Relaxed structures from a DFT study of Re on Zn's site in ZnO (P63mc)

They can include metastable forms and reference structures, such as a clean host or a free molecule. Learned potentials proposed many of the starting structures, and made any amorphous part.

A periodic cell (O70ReZn69, charge +2, net moment 3 μB), relaxed in HSE06:
140
Lattice="0 11.2078 -5.2115 8.0885 -8.4059 -5.2115 -8.0885 -8.4059 -5.2115" pbc="T T T"
O 0.023 -9.329 -13.663
O -0.013 -3.739 -13.622
Zn 0.024 -7.458 -13.09
Zn 1.613 -4.692 -13.089
Zn -1.635 -4.665 -12.995
Zn -3.199 -1.898 -13.034
Zn 0.016 -1.863 -12.994
Zn 3.23 -1.869 -13.004
O -0.007 -13.062 -11.054
O -1.597 -10.26 -11.056
O 0.031 -7.465 -11.119
O 3.233 -7.472 -11.096
O 1.626 -4.704 -11.118
O -3.198 -1.907 -11.057
O -1.57 0.917 -11.062
O 4.844 0.939 -11.057
O 1.627 -10.283 -11.045
O -3.235 -7.461 -11.04
O -1.606 -4.686 -11.033
O 0.026 -1.877 -11.015
O 3.236 -1.872 -11.023
O -4.673 0.828 -10.965
O 1.632 0.916 -11.037
Re -6.312 1.78 -10.759
Zn -0.138 -14.874 -10.362
Zn -1.622 -12.12 -10.425
Zn 1.608 -12.139 -10.405
Zn 0.025 -9.322 -10.439
Zn -1.585 -6.557 -10.437
Zn 1.629 -6.546 -10.426
Zn -3.217 -3.773 -10.408
Zn 0.025 -3.762 -10.443
Zn 3.221 -3.755 -10.442
Zn -4.807 -1.108 -10.355
Zn -1.599 -0.947 -10.421
Zn 1.63 -0.936 -10.378
Zn 4.852 -0.924 -10.425
Zn -3.064 1.915 -10.359
Zn 0.035 1.871 -10.427
Zn 3.23 1.88 -10.43
Zn 6.353 1.955 -10.371
O -6.396 1.829 -8.726
O -3.183 -9.336 -8.455
O 0.033 -9.332 -8.46
O 3.242 -9.332 -8.451
O -1.613 -6.552 -8.455
O 1.615 -6.538 -8.459
O 4.841 -6.534 -8.464
O 0.003 -3.756 -8.458
O -6.476 -3.741 -8.453
O 3.229 -3.748 -8.457
O 6.472 -3.723 -8.452
O -1.626 4.68 -8.455
O 4.849 4.658 -8.451
O -1.603 -12.148 -8.443
O 1.622 -12.148 -8.432
O -4.866 -6.556 -8.424
O -3.236 -3.751 -8.434
O -4.842 -0.965 -8.418
O -1.626 -0.936 -8.44
O 1.625 -0.931 -8.355
O 4.873 -0.923 -8.443
O -3.207 1.876 -8.42
O -0.001 1.877 -8.446
O 3.252 1.88 -8.446
O 6.479 1.88 -8.421
O -4.858 4.662 -8.441
O 1.609 4.673 -8.442
Zn -4.685 -10.368 -7.902
Zn -0.034 -1.904 -7.861
Zn 3.289 -1.896 -7.86
Zn -1.554 -10.281 -7.83
Zn 1.637 -10.278 -7.813
Zn 4.84 -10.275 -7.826
Zn -3.222 -7.468 -7.823
Zn 0.008 -7.474 -7.819
Zn 3.229 -7.468 -7.823
Zn -4.859 -4.662 -7.817
Zn -1.614 -4.688 -7.826
Zn 1.617 -4.682 -7.819
Zn 4.858 -4.671 -7.837
Zn -6.473 -1.885 -7.797
Zn -3.219 -1.894 -7.788
Zn 6.49 -1.86 -7.819
Zn -4.81 0.908 -7.845
Zn -1.594 0.923 -7.797
Zn 4.857 0.939 -7.805
Zn 1.627 0.989 -7.85
Zn -3.231 3.75 -7.8
Zn -0.013 3.747 -7.823
Zn 3.229 3.746 -7.813
Zn -1.629 6.537 -7.826
Zn 1.618 6.529 -7.822
O 4.856 -4.651 -5.854
O -3.273 -7.481 -5.839
O -0.022 -7.473 -5.84
O 3.207 -7.466 -5.846
O 6.412 -7.435 -5.848
O -4.878 -4.694 -5.84
O -1.632 -4.669 -5.842
O 1.603 -4.669 -5.838
O -3.235 -1.879 -5.82
O -0.013 -1.876 -5.829
O 3.26 -1.873 -5.821
O -1.616 0.932 -5.827
O 1.617 0.959 -5.821
O -3.23 3.745 -5.835
O -0.011 3.749 -5.844
O 3.229 3.747 -5.831
O -1.604 6.571 -5.846
O 1.612 6.569 -5.84
O -6.617 -7.487 -5.739
Zn 1.622 -0.931 -5.656
O -0.052 9.473 -5.742
Zn -4.856 -6.522 -5.183
Zn -1.63 -6.529 -5.22
Zn 1.594 -6.541 -5.211
Zn 4.795 -6.507 -5.215
Zn -0.015 -3.756 -5.211
Zn 3.23 -3.765 -5.236
Zn -3.256 -3.748 -5.206
Zn -4.854 -0.928 -5.216
Zn -1.638 -0.927 -5.209
Zn 4.893 -0.916 -5.231
Zn -3.246 1.873 -5.228
Zn -0.023 1.893 -5.214
Zn 3.253 1.888 -5.202
Zn -1.624 4.691 -5.215
Zn 1.602 4.67 -5.217
Zn -0.008 7.465 -5.191
O 3.251 -3.777 -3.247
O -3.244 -3.739 -3.228
O 0.007 -3.715 -3.22
O -1.607 -0.924 -3.227
O -0.008 1.861 -3.23
Zn -0.069 -1.889 -2.611
Zn -1.647 0.951 -2.608
Zn 1.597 1.012 -2.608
Zn -0.01 3.75 -2.607
O 1.712 -0.984 -2.418

A periodic cell (O70ReZn69, charge +3, net moment 2 μB), relaxed in HSE06:
140
Lattice="0 11.2078 -5.2115 8.0885 -8.4059 -5.2115 -8.0885 -8.4059 -5.2115" pbc="T T T"
O 0.013 -9.342 -13.644
O -0.005 -3.73 -13.631
Zn -0.009 -7.479 -13.059
Zn 1.618 -4.65 -13.056
Zn -1.629 -4.659 -12.994
Zn -3.212 -1.881 -13.045
Zn 0.009 -1.848 -12.98
Zn 3.226 -1.848 -12.98
O 0.012 -13.065 -11.06
O 0.022 -7.462 -11.106
O 3.213 -7.462 -11.105
O 1.618 -4.694 -11.102
O -3.225 -1.863 -11.064
O -1.618 0.925 -11.061
O 4.854 0.925 -11.061
O -1.604 -10.262 -11.038
O 1.618 -10.274 -11.037
O -3.225 -7.464 -11.041
O -1.608 -4.671 -11.037
O 0.013 -1.869 -11.007
O 3.223 -1.869 -11.007
O 1.618 0.914 -11.029
O -4.882 0.951 -10.929
Re -6.471 1.872 -10.747
Zn -1.614 -12.121 -10.42
Zn 1.618 -12.124 -10.393
Zn 0.015 -9.32 -10.422
Zn -1.59 -6.54 -10.431
Zn 1.618 -6.538 -10.414
Zn 0.017 -3.752 -10.426
Zn 3.218 -3.751 -10.426
Zn -3.216 -3.743 -10.42
Zn -4.833 -1.094 -10.359
Zn -1.609 -0.939 -10.415
Zn 1.618 -0.934 -10.357
Zn 4.845 -0.939 -10.414
Zn -3.089 1.933 -10.358
Zn 0.013 1.866 -10.43
Zn 3.222 1.866 -10.43
Zn 6.324 1.933 -10.358
Zn -0.128 -14.838 -10.347
O -6.47 1.873 -8.75
O -1.609 -6.541 -8.454
O 1.618 -6.538 -8.452
O 4.844 -6.541 -8.454
O -6.471 -3.734 -8.461
O -1.628 4.669 -8.459
O 4.864 4.669 -8.459
O -1.606 -12.144 -8.442
O 1.618 -12.145 -8.426
O -3.231 -9.331 -8.435
O 0.009 -9.333 -8.447
O 3.227 -9.333 -8.447
O -4.843 -6.534 -8.442
O -3.235 -3.725 -8.446
O 0.003 -3.749 -8.445
O 3.232 -3.749 -8.445
O 6.47 -3.725 -8.446
O -4.866 -0.936 -8.433
O -1.637 -0.925 -8.437
O 4.873 -0.925 -8.437
O -3.242 1.88 -8.431
O -0.017 1.876 -8.448
O 3.253 1.876 -8.448
O 6.478 1.879 -8.431
O -4.848 4.677 -8.42
O 1.618 4.662 -8.449
O 1.618 -0.928 -8.329
Zn -4.774 -10.322 -7.938
Zn -0.051 -1.899 -7.854
Zn 3.287 -1.899 -7.854
Zn 1.618 1.002 -7.851
Zn -1.587 -10.277 -7.832
Zn 1.618 -10.274 -7.806
Zn 4.822 -10.277 -7.832
Zn -3.211 -7.456 -7.827
Zn 0.008 -7.471 -7.817
Zn 3.227 -7.471 -7.817
Zn -1.622 -4.676 -7.83
Zn 1.618 -4.681 -7.815
Zn 4.857 -4.676 -7.83
Zn -4.849 -4.642 -7.826
Zn -6.471 -1.888 -7.781
Zn -3.237 -1.871 -7.794
Zn 6.473 -1.871 -7.794
Zn -4.844 0.927 -7.847
Zn -1.615 0.934 -7.801
Zn 4.851 0.934 -7.8
Zn -3.224 3.747 -7.783
Zn -0.009 3.746 -7.829
Zn 3.244 3.746 -7.829
Zn -1.641 6.525 -7.833
Zn 1.618 6.512 -7.835
O -1.628 6.543 -5.853
O 1.618 6.553 -5.851
O -3.252 -7.474 -5.843
O -0.005 -7.479 -5.841
O 3.24 -7.479 -5.841
O 6.487 -7.474 -5.843
O -4.866 -4.659 -5.848
O -1.637 -4.667 -5.845
O 1.618 -4.679 -5.835
O 4.872 -4.667 -5.845
O -3.249 -1.856 -5.827
O -0.021 -1.876 -5.811
O 3.257 -1.876 -5.811
O -1.628 0.942 -5.83
O 1.618 0.968 -5.811
O -3.245 3.735 -5.826
O -0.011 3.754 -5.847
O 3.246 3.754 -5.847
O -6.471 -7.5 -5.714
Zn 1.618 -0.927 -5.699
O 0.029 9.357 -5.716
Zn 1.618 -6.555 -5.218
Zn -1.597 -6.526 -5.222
Zn 4.832 -6.526 -5.222
Zn -0.006 -3.772 -5.235
Zn 3.242 -3.772 -5.235
Zn -3.24 -3.715 -5.209
Zn -4.868 -0.914 -5.211
Zn -1.649 -0.915 -5.22
Zn 4.885 -0.915 -5.22
Zn -3.264 1.866 -5.219
Zn -0.034 1.898 -5.228
Zn 3.269 1.898 -5.227
Zn 1.618 4.647 -5.226
Zn -1.638 4.663 -5.208
Zn -4.725 -6.432 -5.135
Zn -0.02 7.312 -5.147
O -3.247 -3.738 -3.231
O 0.002 -3.744 -3.235
O 3.233 -3.745 -3.235
O -1.622 -0.925 -3.224
O -0.01 1.872 -3.231
Zn -0.08 -1.916 -2.726
Zn 1.618 1.032 -2.725
Zn -1.642 0.95 -2.616
Zn -0.004 3.764 -2.615
O 1.618 -0.931 -2.419

A periodic cell (O70ReZn69, charge +4, net moment 1 μB), relaxed in HSE06:
140
Lattice="0 11.2078 -5.2115 8.0885 -8.4059 -5.2115 -8.0885 -8.4059 -5.2115" pbc="T T T"
O 0.002 -3.728 -13.662
O 0.038 -9.259 -13.482
O -1.535 -6.543 -13.451
Re -0.056 -7.489 -13.303
Zn 1.626 -4.489 -12.951
Zn 3.228 -1.859 -13.026
Zn -3.241 -1.836 -13.027
Zn 0.003 -1.82 -13.004
Zn -1.634 -4.413 -12.929
O 0.019 -7.479 -11.426
O 0 -13.059 -11.064
O -1.621 -10.268 -11.052
O 4.848 0.916 -11.052
O 1.622 -10.272 -11.038
O -3.23 -7.483 -11.045
O 3.226 -7.484 -11.042
O -1.598 -4.659 -11.019
O 1.593 -4.665 -11.031
O -3.218 -1.869 -11.05
O -0.003 -1.879 -11.039
O 3.213 -1.873 -11.048
O -4.867 0.924 -11.037
O -1.616 0.923 -11.046
O 1.606 0.925 -11.047
Zn 6.417 1.9 -10.722
Zn -6.406 1.911 -10.539
Zn 3.205 1.876 -10.451
Zn 0.002 -14.906 -10.433
Zn -1.62 -12.164 -10.403
Zn 1.62 -12.166 -10.4
Zn -0.001 -9.439 -10.409
Zn -1.711 -6.482 -10.402
Zn 1.678 -6.5 -10.427
Zn -3.25 -3.715 -10.394
Zn 3.241 -3.728 -10.408
Zn 4.818 -0.954 -10.442
Zn -4.82 -0.947 -10.432
Zn -1.604 -0.932 -10.395
Zn 1.6 -0.932 -10.4
Zn -3.215 1.869 -10.441
Zn -0.006 1.869 -10.424
Zn 0.005 -3.701 -10.334
O -0.004 -9.322 -8.485
O -1.599 -6.548 -8.482
O 1.593 -6.548 -8.494
O 4.834 -6.545 -8.451
O 6.473 -3.754 -8.472
O -6.468 -3.749 -8.468
O 4.861 -0.933 -8.456
O -3.248 1.871 -8.46
O -0.012 1.883 -8.452
O 3.224 1.881 -8.468
O -4.859 4.663 -8.457
O 4.845 4.682 -8.458
O -1.614 -12.138 -8.442
O 1.615 -12.137 -8.439
O -3.223 -9.341 -8.424
O 3.214 -9.338 -8.425
O -4.839 -6.549 -8.445
O -3.234 -3.745 -8.431
O 0.001 -3.721 -8.377
O 3.234 -3.748 -8.441
O -4.845 -0.938 -8.449
O -1.602 -0.932 -8.409
O 1.606 -0.931 -8.413
O -1.627 4.658 -8.448
O 1.621 4.663 -8.448
O -6.561 1.815 -8.324
Zn -1.661 6.509 -7.857
Zn 1.658 6.513 -7.855
Zn -4.826 -10.283 -7.824
Zn -1.606 -10.274 -7.802
Zn 1.599 -10.273 -7.804
Zn 4.803 -10.301 -7.848
Zn -3.222 -7.475 -7.81
Zn 0.001 -7.475 -7.801
Zn 3.215 -7.468 -7.82
Zn -4.841 -4.696 -7.819
Zn -1.618 -4.683 -7.804
Zn 1.619 -4.689 -7.81
Zn 4.839 -4.694 -7.821
Zn 6.293 -2.008 -7.75
Zn -3.192 -1.891 -7.81
Zn 3.195 -1.898 -7.824
Zn -4.698 0.855 -7.751
Zn -1.605 0.948 -7.824
Zn 1.58 0.951 -7.834
Zn -3.235 3.737 -7.823
Zn -0.002 3.743 -7.828
Zn 3.229 3.744 -7.818
Zn -6.282 -2.001 -7.739
Zn 0.001 -1.858 -7.737
Zn 4.625 0.834 -7.741
O 4.864 -4.664 -5.85
O 3.26 -1.866 -5.85
O 1.629 0.953 -5.853
O -6.488 -7.472 -5.833
O -3.244 -7.479 -5.843
O 0 -7.476 -5.846
O 3.242 -7.474 -5.85
O 6.485 -7.459 -5.845
O -4.867 -4.67 -5.848
O -1.631 -4.691 -5.831
O 1.633 -4.688 -5.835
O -3.254 -1.869 -5.832
O -1.627 0.949 -5.839
O -3.256 3.738 -5.849
O 0.002 3.748 -5.848
O 3.256 3.74 -5.844
O -1.637 6.544 -5.845
O 1.634 6.55 -5.843
O -0.001 -1.868 -5.701
Zn -0.003 7.404 -5.469
Zn 1.679 -0.896 -5.254
Zn -1.62 -6.562 -5.211
Zn 1.618 -6.558 -5.211
Zn -4.838 -6.527 -5.227
Zn 4.833 -6.522 -5.228
Zn 0.001 -3.811 -5.248
Zn -3.245 -3.749 -5.226
Zn 3.242 -3.74 -5.226
Zn -4.849 -0.941 -5.166
Zn -1.674 -0.898 -5.238
Zn 4.849 -0.947 -5.163
Zn -3.231 1.887 -5.206
Zn 0.002 1.879 -5.233
Zn 3.219 1.89 -5.196
Zn -1.626 4.643 -5.243
Zn 1.624 4.65 -5.238
O -0.035 9.328 -4.986
O -0.002 -3.762 -3.189
O -3.25 -3.743 -3.244
O 3.239 -3.726 -3.244
O -1.642 -0.924 -3.177
O 1.644 -0.918 -3.216
O 0.006 1.872 -3.249
Zn 0.007 -1.867 -3.146
Zn -1.62 0.987 -2.644
Zn 1.621 0.966 -2.622
Zn 0.005 3.729 -2.614

A periodic cell (O70ReZn69, charge +3, net moment 2 μB), relaxed in HSE06:
140
Lattice="0 11.2078 -5.2115 8.0885 -8.4059 -5.2115 -8.0885 -8.4059 -5.2115" pbc="T T T"
O -0.002 -3.743 -13.657
O -0.002 -9.311 -13.536
Re -0.001 -7.475 -13.353
Zn -1.636 -4.506 -12.952
Zn 1.632 -4.507 -12.952
Zn -3.238 -1.854 -13.026
Zn 3.234 -1.854 -13.026
Zn -0.002 -1.841 -13.007
O -0.001 -7.475 -11.355
O -0.002 -13.067 -11.058
O -1.611 0.924 -11.056
O 1.607 0.924 -11.056
O -1.622 -10.271 -11.038
O 1.618 -10.272 -11.037
O -3.233 -7.483 -11.036
O 3.229 -7.483 -11.036
O -1.603 -4.666 -11.025
O 1.599 -4.666 -11.025
O -3.224 -1.874 -11.047
O -0.002 -1.879 -11.039
O 3.22 -1.874 -11.048
O -4.853 0.921 -11.044
O 4.85 0.921 -11.044
Zn -0.002 -9.356 -10.45
Zn -1.629 -6.532 -10.454
Zn 1.626 -6.532 -10.453
Zn -6.391 1.916 -10.54
Zn 6.388 1.916 -10.541
Zn -0.002 -14.915 -10.427
Zn -1.617 -12.154 -10.403
Zn 1.612 -12.154 -10.403
Zn -3.242 -3.732 -10.405
Zn -0.002 -3.713 -10.354
Zn 3.238 -3.732 -10.405
Zn -4.829 -0.951 -10.431
Zn 4.825 -0.951 -10.431
Zn -1.608 -0.934 -10.406
Zn 1.604 -0.934 -10.406
Zn -3.208 1.871 -10.447
Zn -0.002 1.867 -10.428
Zn 3.204 1.871 -10.447
O -0.002 -9.322 -8.497
O -1.599 -6.55 -8.5
O 1.595 -6.55 -8.5
O -6.476 -3.744 -8.462
O 6.472 -3.745 -8.463
O -3.239 1.873 -8.464
O -0.002 1.878 -8.452
O 3.235 1.873 -8.464
O -4.853 4.67 -8.456
O 4.849 4.67 -8.456
O -1.616 -12.145 -8.437
O 1.612 -12.145 -8.437
O -3.226 -9.342 -8.426
O 3.222 -9.342 -8.426
O -4.845 -6.542 -8.442
O 4.84 -6.542 -8.442
O -3.24 -3.744 -8.437
O -0.002 -3.725 -8.39
O 3.235 -3.744 -8.438
O -4.862 -0.934 -8.448
O -1.611 -0.932 -8.419
O 1.607 -0.932 -8.419
O 4.857 -0.935 -8.448
O -1.623 4.663 -8.449
O 1.619 4.663 -8.449
O -6.501 1.853 -8.319
O 6.498 1.851 -8.318
Zn -4.824 -10.29 -7.828
Zn -1.6 -10.273 -7.819
Zn 1.596 -10.273 -7.82
Zn 4.82 -10.29 -7.828
Zn -3.217 -7.468 -7.828
Zn -0.002 -7.475 -7.81
Zn 3.213 -7.468 -7.828
Zn -4.848 -4.685 -7.816
Zn -1.623 -4.692 -7.825
Zn 1.619 -4.691 -7.825
Zn 4.844 -4.685 -7.816
Zn -6.344 -1.969 -7.752
Zn 6.34 -1.969 -7.752
Zn -3.211 -1.888 -7.819
Zn -0.002 -1.861 -7.757
Zn 3.206 -1.888 -7.819
Zn -4.706 0.868 -7.752
Zn -1.601 0.947 -7.828
Zn 1.597 0.947 -7.828
Zn 4.701 0.867 -7.752
Zn -3.232 3.738 -7.821
Zn -0.002 3.74 -7.826
Zn 3.228 3.738 -7.821
Zn -1.648 6.517 -7.842
Zn 1.644 6.517 -7.841
O -3.241 -7.475 -5.851
O 3.237 -7.475 -5.851
O -6.481 -7.463 -5.836
O -0.002 -7.476 -5.848
O 6.477 -7.463 -5.836
O -4.866 -4.663 -5.843
O -1.633 -4.689 -5.846
O 1.63 -4.689 -5.846
O 4.862 -4.663 -5.844
O -3.254 -1.869 -5.841
O 3.251 -1.869 -5.842
O -1.629 0.952 -5.845
O 1.626 0.952 -5.845
O -3.253 3.736 -5.847
O -0.002 3.744 -5.846
O 3.249 3.736 -5.847
O -1.632 6.54 -5.841
O 1.628 6.54 -5.841
O -0.002 -1.867 -5.73
Zn -0.002 -3.803 -5.261
Zn -0.002 7.377 -5.336
Zn -1.62 -6.556 -5.214
Zn 1.616 -6.555 -5.214
Zn -4.835 -6.522 -5.226
Zn 4.831 -6.521 -5.226
Zn -3.241 -3.743 -5.224
Zn 3.237 -3.743 -5.223
Zn -4.853 -0.944 -5.174
Zn -1.671 -0.901 -5.249
Zn 1.667 -0.901 -5.248
Zn 4.85 -0.944 -5.173
Zn -3.237 1.884 -5.199
Zn -0.002 1.876 -5.226
Zn 3.234 1.884 -5.198
Zn -1.629 4.645 -5.232
Zn 1.625 4.645 -5.232
O -0.002 9.339 -5.024
O -0.002 -3.762 -3.217
O -3.241 -3.736 -3.24
O 3.236 -3.736 -3.24
O -1.641 -0.924 -3.209
O 1.637 -0.924 -3.209
O -0.002 1.867 -3.242
Zn -0.002 -1.871 -3.098
Zn -1.623 0.966 -2.622
Zn 1.619 0.966 -2.621
Zn -0.002 3.728 -2.61

A periodic cell (O70ReZn69, charge +3, net moment 2 μB), relaxed in HSE06:
140
Lattice="0 11.2078 -5.2115 8.0885 -8.4059 -5.2115 -8.0885 -8.4059 -5.2115" pbc="T T T"
O 0.018 -9.346 -13.646
O 0 -3.734 -13.633
Zn -0.004 -7.483 -13.061
Zn 1.623 -4.655 -13.058
Zn -1.624 -4.664 -12.996
Zn -3.207 -1.886 -13.047
Zn 0.014 -1.852 -12.983
Zn 3.231 -1.852 -12.982
O 0.017 -13.069 -11.062
O 0.028 -7.466 -11.108
O 3.218 -7.466 -11.107
O 1.623 -4.699 -11.104
O -3.22 -1.868 -11.066
O -1.613 0.92 -11.063
O 4.859 0.92 -11.063
O -1.599 -10.266 -11.04
O 1.623 -10.278 -11.04
O -3.22 -7.468 -11.043
O -1.603 -4.675 -11.039
O 0.018 -1.873 -11.009
O 3.228 -1.873 -11.009
O 1.623 0.909 -11.031
O -4.877 0.947 -10.931
Re -6.466 1.867 -10.749
Zn -1.609 -12.126 -10.422
Zn 1.623 -12.129 -10.395
Zn 0.02 -9.324 -10.424
Zn -1.585 -6.544 -10.433
Zn 1.623 -6.543 -10.416
Zn 0.023 -3.756 -10.428
Zn 3.223 -3.756 -10.428
Zn -3.211 -3.747 -10.422
Zn -4.828 -1.098 -10.361
Zn -1.604 -0.943 -10.417
Zn 1.623 -0.939 -10.359
Zn 4.85 -0.943 -10.416
Zn -3.084 1.929 -10.361
Zn 0.018 1.861 -10.432
Zn 3.227 1.861 -10.432
Zn 6.329 1.929 -10.36
Zn -0.123 -14.842 -10.349
O -6.465 1.869 -8.752
O -1.604 -6.546 -8.456
O 1.623 -6.543 -8.454
O 4.849 -6.546 -8.456
O -6.466 -3.738 -8.464
O -1.623 4.665 -8.462
O 1.623 4.658 -8.451
O 4.869 4.665 -8.461
O -1.601 -12.149 -8.444
O 1.623 -12.15 -8.428
O -3.226 -9.336 -8.437
O 0.014 -9.338 -8.449
O 3.232 -9.338 -8.449
O -4.838 -6.538 -8.444
O 0.008 -3.754 -8.448
O 3.238 -3.754 -8.447
O -3.23 -3.729 -8.448
O 6.475 -3.729 -8.448
O -4.861 -0.94 -8.435
O -1.632 -0.929 -8.439
O 4.878 -0.929 -8.439
O -3.237 1.875 -8.433
O -0.012 1.871 -8.45
O 3.258 1.871 -8.45
O 6.483 1.875 -8.433
O -4.843 4.672 -8.422
O 1.623 -0.932 -8.331
Zn -4.768 -10.326 -7.94
Zn -0.046 -1.903 -7.856
Zn 3.292 -1.903 -7.856
Zn 1.623 0.997 -7.853
Zn -1.582 -10.282 -7.834
Zn 1.623 -10.278 -7.808
Zn 4.828 -10.282 -7.834
Zn -3.206 -7.46 -7.829
Zn 0.013 -7.475 -7.819
Zn 3.232 -7.475 -7.819
Zn -1.617 -4.68 -7.832
Zn 1.623 -4.685 -7.817
Zn 4.862 -4.68 -7.832
Zn -4.844 -4.646 -7.828
Zn -6.466 -1.893 -7.783
Zn -3.232 -1.875 -7.797
Zn 6.478 -1.876 -7.796
Zn -4.839 0.923 -7.849
Zn -1.61 0.929 -7.803
Zn 4.856 0.929 -7.802
Zn -3.219 3.742 -7.785
Zn -0.004 3.742 -7.831
Zn 3.25 3.742 -7.831
Zn -1.636 6.52 -7.835
Zn 1.623 6.507 -7.837
O -4.861 -4.664 -5.851
O -1.623 6.539 -5.855
O 1.623 6.548 -5.853
O -3.247 -7.479 -5.846
O 0 -7.484 -5.843
O 3.245 -7.484 -5.843
O 6.492 -7.479 -5.846
O -1.632 -4.672 -5.847
O 1.623 -4.683 -5.837
O 4.877 -4.672 -5.847
O -3.244 -1.86 -5.829
O -0.016 -1.881 -5.813
O 3.262 -1.88 -5.813
O -1.623 0.937 -5.832
O 1.623 0.964 -5.813
O -3.24 3.731 -5.828
O -0.005 3.749 -5.849
O 3.251 3.749 -5.849
O -6.466 -7.505 -5.716
Zn 1.623 -0.932 -5.7
O 0.034 9.353 -5.718
Zn 1.623 -6.559 -5.22
Zn -1.592 -6.53 -5.224
Zn 4.837 -6.53 -5.224
Zn -0.001 -3.776 -5.237
Zn 3.247 -3.776 -5.237
Zn -3.235 -3.72 -5.211
Zn -4.863 -0.918 -5.213
Zn -1.644 -0.919 -5.222
Zn 4.89 -0.919 -5.222
Zn -3.259 1.862 -5.221
Zn -0.029 1.894 -5.23
Zn 3.274 1.894 -5.229
Zn 1.623 4.642 -5.228
Zn -1.633 4.659 -5.21
Zn -4.72 -6.437 -5.137
Zn -0.014 7.308 -5.15
O -3.242 -3.743 -3.233
O 0.008 -3.749 -3.237
O 3.238 -3.749 -3.237
O -1.616 -0.93 -3.226
O -0.005 1.867 -3.233
Zn -0.074 -1.92 -2.728
Zn 1.623 1.027 -2.727
Zn -1.637 0.945 -2.618
Zn 0.001 3.759 -2.617
O 1.623 -0.935 -2.421
